Calculated properties

Calculations on one impact of a neutral 25 eV Ar atom on α-cristobalite SiO2(101) bearing 2.4 trimethylsiloxy groups and 2.4 OH per nm² (incident along the normal, on a line that passes 1.79 Å from H 0.4 Å above the top and 1.19 Å from H 0.1 Å below the top, slab at 0 K, depths below the host's highest atom, negative above it) with r2SCAN molecular dynamics (remark: one trajectory, not a mean) yield a distance from the projectile to its nearest atom (at 38.1 fs) of 2.31 Å, a distance from the projectile to its nearest atom (at 44.5 fs) of 2.44 Å, a distance from the projectile to its nearest atom (at 61.5 fs) of 1.72 Å, a distance from the projectile to its nearest atom (at 83.7 fs) of 2.14 Å, a distance from the projectile to its nearest atom (at 158.7 fs) of 2.14 Å and a distance from the projectile to its nearest atom (at 259.2 fs) of 2.34 Å.